{"compound": "Ge", "space_group": "Fd-3m", "system": "in tension along [221], other stresses relaxed", "method": "r2SCAN", "elastic strain energy per atom under a tensile strain of 15% [meV atom⁻¹]": 169.2, "elastic strain energy per atom under a tensile strain of 17.5% [meV atom⁻¹]": 216.3, "elastic strain energy per atom under a tensile strain of 20% [meV atom⁻¹]": 264.6, "elastic strain energy per atom under a tensile strain of 22.5% [meV atom⁻¹]": 312.5, "elastic strain energy per atom under a tensile strain of 25% [meV atom⁻¹]": 359.3, "elastic strain energy per atom under a tensile strain of 27.5% [meV atom⁻¹]": 398.6}
{"compound": "Si", "space_group": "Fd-3m", "system": "in compression along [100], other stresses relaxed", "method": "r2SCAN", "strain energy at 24% compressive strain [meV atom⁻¹]": 334.1, "strain energy at 26% compressive strain [meV atom⁻¹]": 373.6}
{"compound": "WSi2", "space_group": "I4/mmm, no. 139", "system": "C11b phase, strained along the (110) normal, no lateral cell relaxation", "method": "r2SCAN", "remark": "past the first instability in r2SCAN", "elastic strain energy per atom under a tensile strain of 12% [meV atom⁻¹]": 219.2, "elastic strain energy per atom under a tensile strain of 15% [meV atom⁻¹]": 315.5, "elastic strain energy per atom under a tensile strain of 18% [meV atom⁻¹]": 418.8, "elastic strain energy per atom under a tensile strain of 21% [meV atom⁻¹]": 525.8, "elastic strain energy per atom under a tensile strain of 24% [meV atom⁻¹]": 633.9, "elastic strain energy per atom under a tensile strain of 27% [meV atom⁻¹]": 740.8}
{"compound": "MoSi2", "space_group": "I4/mmm, no. 139", "system": "C11b structure, uniaxial tension along [110], all other stress components relaxed", "method": "r2SCAN", "remark": "past the first instability in r2SCAN", "elastic strain energy per atom under a tensile strain of 12.5% [meV atom⁻¹]": 213.2, "elastic strain energy per atom under a tensile strain of 15% [meV atom⁻¹]": 287.1, "elastic strain energy per atom under a tensile strain of 17.5% [meV atom⁻¹]": 365.5, "elastic strain energy per atom under a tensile strain of 20% [meV atom⁻¹]": 446.3, "elastic strain energy per atom under a tensile strain of 22.5% [meV atom⁻¹]": 527.8, "elastic strain energy per atom under a tensile strain of 25% [meV atom⁻¹]": 608.6}
{"compound": "Mo", "space_group": "Im-3m, no. 229", "system": "uniaxial strain ε_zz, z ⊥ (111), ε_xx = ε_yy = ε_xy = 0", "method": "r2SCAN", "remark": "past the first instability in r2SCAN", "elastic strain energy per atom under a tensile strain of 15% [meV atom⁻¹]": 311.7, "elastic strain energy per atom under a tensile strain of 18% [meV atom⁻¹]": 418.9, "elastic strain energy per atom under a tensile strain of 21% [meV atom⁻¹]": 534.2, "elastic strain energy per atom under a tensile strain of 24% [meV atom⁻¹]": 656.5, "elastic strain energy per atom under a tensile strain of 27% [meV atom⁻¹]": 784.2, "elastic strain energy per atom under a tensile strain of 30% [meV atom⁻¹]": 915.7}
{"compound": "AlN", "space_group": "P63mc", "system": "wurtzite structure, in shear on (0001) along [2-1-10], other stresses relaxed", "method": "r2SCAN", "stored elastic energy under 21% shear deformation [meV atom⁻¹]": 156.0, "stored elastic energy under 24.5% shear deformation [meV atom⁻¹]": 202.8, "stored elastic energy under 26.1% shear deformation [meV atom⁻¹]": 225.1, "stored elastic energy under 28% shear deformation [meV atom⁻¹]": 251.1, "stored elastic energy under 31.5% shear deformation [meV atom⁻¹]": 298.2}
{"compound": "SiC", "space_group": "P63mc, no. 186", "system": "4H, uniaxial tensile stress along [2-1-10]", "method": "r2SCAN", "elastic strain energy per atom under a tensile strain of 1% [meV atom⁻¹]": 1.6, "elastic strain energy per atom under a tensile strain of 2.5% [meV atom⁻¹]": 9.6, "elastic strain energy per atom under a tensile strain of 5% [meV atom⁻¹]": 36.6, "elastic strain energy per atom under a tensile strain of 7.5% [meV atom⁻¹]": 78.5, "elastic strain energy per atom under a tensile strain of 10% [meV atom⁻¹]": 132.7, "elastic strain energy per atom under a tensile strain of 12.5% [meV atom⁻¹]": 197.2}
{"compound": "SiO2", "space_group": "P3121, no. 152", "system": "α-quartz prototype, biaxial tensile loading, ε_xx = ε_yy, σ_zz = 0, z ⊥ (10-10)", "method": "r2SCAN", "strain energy E_s at biaxial strain ε = 6.2% [meV atom⁻¹]": 34.2, "strain energy E_s at biaxial strain ε = 6.5% [meV atom⁻¹]": 37.5, "strain energy E_s at biaxial strain ε = 7% [meV atom⁻¹]": 44.7, "strain energy E_s at biaxial strain ε = 8% [meV atom⁻¹]": 61.7, "strain energy E_s at biaxial strain ε = 10% [meV atom⁻¹]": 105.9, "strain energy E_s at biaxial strain ε = 12% [meV atom⁻¹]": 163.4}
{"compound": "GaN", "space_group": "P63mc", "system": "wurtzite structure, in tension along [0001], other stresses relaxed", "method": "r2SCAN", "elastic strain energy per atom under a tensile strain of 13.4% [meV atom⁻¹]": 193.6, "elastic strain energy per atom under a tensile strain of 15% [meV atom⁻¹]": 232.8, "elastic strain energy per atom under a tensile strain of 17.5% [meV atom⁻¹]": 287.1}
{"compound": "NiAl", "space_group": "Pm-3m, no. 221", "system": "under (123)[-1-11] shear, all other stress components relaxed", "method": "r2SCAN", "stored elastic energy under 1.4% shear deformation [meV atom⁻¹]": 0.4, "stored elastic energy under 3.5% shear deformation [meV atom⁻¹]": 2.2, "stored elastic energy under 7% shear deformation [meV atom⁻¹]": 8.2, "stored elastic energy under 10.5% shear deformation [meV atom⁻¹]": 17.4, "stored elastic energy under 14% shear deformation [meV atom⁻¹]": 29.0, "stored elastic energy under 17.5% shear deformation [meV atom⁻¹]": 42.2}
{"compound": "Si3N4", "space_group": "P63/m, no. 176", "system": "β-Si3N4 type, under purely uniaxial compressive stress along [0001]", "method": "r2SCAN", "strain energy at 0.8% compressive strain [meV atom⁻¹]": 1.1, "strain energy at 2% compressive strain [meV atom⁻¹]": 7.2, "strain energy at 4% compressive strain [meV atom⁻¹]": 30.0, "strain energy at 6% compressive strain [meV atom⁻¹]": 70.1, "strain energy at 8% compressive strain [meV atom⁻¹]": 129.7, "strain energy at 10% compressive strain [meV atom⁻¹]": 210.9}
{"compound": "Ga2O3", "space_group": "C2/m, no. 12", "system": "β-Ga2O3 prototype, lattice parameters b < c < a, monoclinic angle β = 104°, equal biaxial tensile strains in (010), σ_⊥ = 0", "method": "r2SCAN", "remark": "past the first instability in r2SCAN", "strain energy E_s at biaxial strain ε = 8% [meV atom⁻¹]": 136.0, "strain energy E_s at biaxial strain ε = 8.5% [meV atom⁻¹]": 151.5, "strain energy E_s at biaxial strain ε = 9% [meV atom⁻¹]": 167.1, "strain energy E_s at biaxial strain ε = 10% [meV atom⁻¹]": 198.9, "strain energy E_s at biaxial strain ε = 11% [meV atom⁻¹]": 230.2, "strain energy E_s at biaxial strain ε = 12% [meV atom⁻¹]": 262.1}
{"compound": "CoSi2", "space_group": "Fm-3m, no. 225", "system": "cubic fluorite, under negative hydrostatic pressure", "method": "r2SCAN", "E_strain at 0.8% mean linear strain [meV atom⁻¹]": 4.1, "E_strain at 2% mean linear strain [meV atom⁻¹]": 25.4, "E_strain at 4% mean linear strain [meV atom⁻¹]": 95.8, "E_strain at 6% mean linear strain [meV atom⁻¹]": 201.6, "E_strain at 8% mean linear strain [meV atom⁻¹]": 332.5, "E_strain at 10% mean linear strain [meV atom⁻¹]": 480.9}
{"compound": "TiN", "space_group": "Fm-3m, no. 225", "system": "under uniaxial tension along [111], all other stress components relaxed", "method": "r2SCAN", "elastic strain energy per atom under a tensile strain of 15% [meV atom⁻¹]": 272.0}
{"compound": "GaAs", "space_group": "F-43m", "system": "in tension along [100], other stresses relaxed", "method": "r2SCAN", "elastic strain energy per atom under a tensile strain of 1% [meV atom⁻¹]": 0.6, "elastic strain energy per atom under a tensile strain of 2.5% [meV atom⁻¹]": 3.9, "elastic strain energy per atom under a tensile strain of 5% [meV atom⁻¹]": 15.7, "elastic strain energy per atom under a tensile strain of 7.5% [meV atom⁻¹]": 35.5, "elastic strain energy per atom under a tensile strain of 10% [meV atom⁻¹]": 63.2, "elastic strain energy per atom under a tensile strain of 12.5% [meV atom⁻¹]": 98.6}
{"compound": "TiSi2", "space_group": "Fddd, no. 70", "system": "C54 structure, axes b < a < c, in compression along [010], other stresses relaxed", "method": "r2SCAN", "strain energy at 0.8% compressive strain [meV atom⁻¹]": 0.9, "strain energy at 2% compressive strain [meV atom⁻¹]": 5.8, "strain energy at 4% compressive strain [meV atom⁻¹]": 24.5, "strain energy at 6% compressive strain [meV atom⁻¹]": 57.6, "strain energy at 8% compressive strain [meV atom⁻¹]": 106.7, "strain energy at 10% compressive strain [meV atom⁻¹]": 172.4}
{"compound": "RuAl", "space_group": "Pm-3m, no. 221", "system": "compressive loading in the [110] direction, uniaxial stress state", "method": "r2SCAN", "remark": "run without spin, though a magnetic state lies lower at the highest stress; past the first instability in r2SCAN", "strain energy at 12% compressive strain [meV atom⁻¹]": 204.5, "strain energy at 14% compressive strain [meV atom⁻¹]": 272.5, "strain energy at 15% compressive strain [meV atom⁻¹]": 307.7, "strain energy at 16% compressive strain [meV atom⁻¹]": 342.4}
{"compound": "InP", "space_group": "F-43m", "system": "in compression along [111], other stresses relaxed", "method": "r2SCAN", "strain energy at 23.1% compressive strain [meV atom⁻¹]": 454.5, "strain energy at 24% compressive strain [meV atom⁻¹]": 486.3, "strain energy at 26% compressive strain [meV atom⁻¹]": 554.4}
{"compound": "ZrN", "space_group": "Fm-3m", "system": "in tension along [100], other stresses relaxed", "method": "r2SCAN", "elastic strain energy per atom under a tensile strain of 1% [meV atom⁻¹]": 1.8, "elastic strain energy per atom under a tensile strain of 2.5% [meV atom⁻¹]": 10.6, "elastic strain energy per atom under a tensile strain of 5% [meV atom⁻¹]": 38.8, "elastic strain energy per atom under a tensile strain of 7.5% [meV atom⁻¹]": 79.8}
{"compound": "La2O3", "space_group": "P-3m1, no. 164", "system": "A-type structure, in shear on (10-11) along [-12-10], other stresses relaxed", "method": "r2SCAN", "remark": "the indices depend on the axes' setting, which may be turned 180° about c from the usual one", "stored elastic energy under 21% shear deformation [meV atom⁻¹]": 46.4, "stored elastic energy under 24.5% shear deformation [meV atom⁻¹]": 62.1, "stored elastic energy under 28% shear deformation [meV atom⁻¹]": 78.9, "stored elastic energy under 31.5% shear deformation [meV atom⁻¹]": 96.3, "stored elastic energy under 35% shear deformation [meV atom⁻¹]": 113.9}
{"compound": "LiTaO3", "space_group": "R3c, no. 161", "system": "LiNbO3-type phase, stretched in the [10-1-1] direction under uniaxial stress conditions", "method": "r2SCAN", "elastic strain energy per atom under a tensile strain of 10% [meV atom⁻¹]": 48.4, "elastic strain energy per atom under a tensile strain of 12.5% [meV atom⁻¹]": 63.9}